When rhombohedral GaSc3O6 [R3, no. 146] (biaxially strained by +0.5% in the (0001) plane) is calculated with DFT-PBEsol, the V/N is 11 A^3/atom.